{"compound": "CH₃CC* on Si-terminated t-MoSi₂(112)", "method": "r²SCAN+rVV10//rev-vdW-DF2", "remark": "the same calculation in rev-vdW-DF2 missed its lab check; the surface itself rearranges", "formation energy (against CH4(g) and H2(g)) [eV]": 3.25}
{"compound": "amorphous Si₃N₄ with surface densities of 4.3 NH₂ and 4.3 NH per nm²", "system": "acetylacetone (enol) adsorbed, 1.16 nm² cell, gas at 10 Pa", "method": "transition-state theory on optB88-vdW//r²SCAN+rVV10", "remark": "not checked against measurements; one patch of a glass that a learned potential made; the slab has a lower form", "log10 of the equilibrium fractional coverage by the intact molecule, ignoring reactions (250 °C)": -6.0}
{"compound": "bare W(110)", "system": "reaction [C2H5S]* + Hf(NMe2)4 → NMe2* + [C2H5S]Hf(NMe2)3 (Hf(NMe2)4 = tetrakis(dimethylamido)hafnium) at a full inhibitor layer of diethyl sulfide (bound by Et2S → C2H5S* + C2H5*; 2.7 per nm²), 1.48 nm² cell, gas at 10 Pa", "method": "transition-state theory on optB88-vdW//r²SCAN+rVV10", "remark": "not checked against measurements; from a constrained structure, not a true saddle; the constraint may raise the top; with estimated vibrations", "log10 of the rate constant of the reaction from the adsorbed state in s⁻¹ (250 °C)": -10.9}
{"compound": "otherwise H-passivated Si(110) surface", "system": "reaction CH3* + H* → CH4(g) (recombinative desorption) at two top atoms that surface each other across a trough (Si-CH3 and Si-H), 1.25 nm² cell", "method": "HSE06-D3(BJ)//r²SCAN+rVV10 with a CCSD(T) cluster correction", "remark": "r2SCAN+rVV10 missed its lab check on barriers", "activation barrier (from the start of the path) [eV]": 3.31}
{"compound": "non-crystalline Ga-Zn oxide of metal composition Ga:Zn = 2:1", "system": "O atom (bonded to 2 Ga and 1 Zn; 2.64 Å from the defect) at interstitial H (charge +1; as a hydroxyl; nearest metals Ga at 2.4 Å, Zn at 2.5 Å, Ga at 2.7 Å, Ga at 2.8 Å and Zn at 2.8 Å)", "method": "HSE06 on r²SCAN geometries", "remark": "such values missed their lab check; a learned potential made the glass", "quadrupole coupling C_Q of ¹⁷O [MHz]": 5.65}
{"compound": "the gas-phase protolysis TaF5 + CH3OH → Ta(CH3O)F4 + HF", "method": "PW6B95-D3(BJ)//ωB97X-D3(BJ)", "remark": "the same calculation in ωB97M-V missed its lab check on transition metals' reaction enthalpies", "reaction enthalpy at 298 K [kJ/mol]": 4.9}
{"compound": "a-SiO₂ (4.1 OH/nm²)", "system": "bis(tert-butylimido)bis(dimethylamido)molybdenum adsorbed on a full inhibitor layer of acetic acid (bound by AcOH + OH* → C2H3O2* + H2O; 3.4 per nm²), 1.45 nm² cell", "method": "rev-vdW-DF2//r²SCAN+rVV10", "remark": "not checked against measurements; one patch of a glass that a learned potential made; the slab has a lower form", "molecular adsorption energy (negative if bound) [eV]": -0.77}
{"compound": "the reaction Rh(cyclo[CCHCHCHCH])(CO)2* → Rh(CO)2* + cyclo[CCHCHCHCH]* on Rh(211)", "method": "harmonic transition-state theory on r²SCAN+rVV10//rev-vdW-DF2", "remark": "the same calculation in rev-vdW-DF2 missed its lab check on barriers; the saddle has no imaginary mode on a rigid slab; the barrier may be too low, as DFT didn't follow the whole path; the slab's lower magnetic state isn't used", "log10 of the forward rate constant in s⁻¹ (200 °C)": 4.9, "log10 of the forward rate constant in s⁻¹ (300 °C)": 6.2, "log10 of the forward rate constant in s⁻¹ (400 °C)": 7.2, "log10 of the backward rate constant in s⁻¹ (300 °C, per site at unit coverages)": 3.3}